r2SCAN+rVV10 predicts that rutile TiO2 with 1 La for Ti and 1 Sb for Ti in 8 formula units (lowest arrangement found, stress-free, space group C2, the ideal rutile cell's axes a ≤ b) (remark: not checked against measurements; the rutile cell is partly reconstructed; functionals give different forms of the rutile cell) has a unit-cell dimension a of 4.717 Å, a b of 4.717 Å, a cell length c of 3.154 Å, a cell volume divided by the number of formula units of 34.99 Å3 and a largest cell-angle deviation Δθ_max from 90° of 3.6 degrees.
r2SCAN + T-matrix and Boltzmann transport gives an Y-on-B substitution (YB) in cubic AsB [F-43m, no. 216] (neutral, Y relaxed off the site, like an interstitial beside a vacancy, 1e20 defects/cm³, 300 K, relaxation-time approximation) (remark: this method missed its lab check) a phonon frequency at 50% cumulative lattice thermal conductivity of 1.6 THz and a phonon mean free path Λ corresponding to a normalized cumulative thermal conductivity of 50% of 1100 nm.
scalar-relativistic CCSD(T) gives the arsenic–tellurium neutral-atom pair in isolation (lowest electronic state found, classical scattering by the repulsive part of the potential, by centre-of-mass energy) (remark: not checked against measurements) a σm at 100 eV of 4.89 Å² and a σm at 300 eV of 3.07 Å².
harmonic transition-state theory on optB88-vdW//rev-vdW-DF2 predicts that splitting of Rh(C2H4)Cl2* into co-products RhCl2* and C2H4* on the (111) face of rhodium (remark: the same calculation in rev-vdW-DF2 missed its lab check on barriers) has a log10(kf/s⁻¹) at 200 °C of 8.7, a log10(kf/s⁻¹) at 300 °C of 9.3, a log10(kf/s⁻¹) at 400 °C of 9.8 and a log10 of the reverse rate constant in s⁻¹ at 300 °C, per site at unit coverages of 9.1.
harmonic transition-state theory on rev-vdW-DF2 predicts that CH3CH2CH2CH2* → CH3CH2CH2CH* + H* on the Al-terminated Al3Ti(110) surface (remark: this method missed its lab check on barriers) has a log10(kf/s⁻¹) at 200 °C of 3.3, a log10(kf/s⁻¹) at 300 °C of 4.9, a log10(kf/s⁻¹) at 400 °C of 6.1 and a log10 of the reverse rate constant in s⁻¹ at 300 °C, per site at unit coverages of 6.4.
ωB97M-V//ωB97X-D3(BJ) gives the gas-phase dissociative electron attachment e⁻ + ZnMe2(py) → ZnMe(py)⁻ (as loosely held pieces) + CH3 (py: pyridine) (remark: not checked against measurements) a thermodynamic threshold (T = 0 K) of 2.46 eV.
ωB97M-V/SMD//B3LYP-D4 with 12 explicit outer waters predicts that the reaction [Cu(NH3)4(H2O)]²⁺ + NH3 ⇌ [Cu(NH3)5]²⁺ + H2O in aqueous solution (remark: this method missed its lab check; the method's mean absolute error on like measurements is 1.8 log units) has a log10 of the complex formation constant at 25 °C of 1.4 and a standard free energy of reaction (ΔG°_r, 25 °C) of -7.9 kJ/mol.
ωB97M-V//ωB97X-D3(BJ) predicts that removal of a neutral CF3 fragment from Si(CF3)Cl3⁺ in vacuum to leave SiCl3⁺ (remark: not checked against measurements) has a dissociation energy at 0 K of 0.63 eV.